1. otherwise hydrogen-covered silicon (110) face, band of the antisymmetric Si-Cl stretch of Cl bonded to Si (2 modes per cell) at the reacting site after the step SiHCl3(g) → SiCl3* + H* (at two bonded surface atoms (bare Si and bare Si)), computational cell 1.3 nm² in area: rev-vdW-DF2 (remark: the product may have lower forms) harmonic freq. (intensity-weighted avg.) 536 cm^-1
2. alpha-quartz SiO2 (space group P3221), C on Si's site next to Hf on Si's site, charge +1, C1 symmetry, local vibrational mode: the highest of 2, mainly a stretch of O-C: HSE06 at r2SCAN's lattice (remark: its lab check passed, but had no case like this) harmonic vibrational wavenumber 1633 cm^-1